{"formula": "(111)-oriented bixbyite-phase Y₂O₃ with HCl adsorbed on its previously bare surface at an areal density of 9.3 nm⁻²", "case": "1.94 nm² supercell", "xc": "r2SCAN+rVV10", "remark": "a rebuilt layer, which a real surface needn't reach; from a provisional projection", "post-modification average ICOHP of the intact back-bonds to Y from a raised surface O coordinated to 2 added H [eV]": -2.82}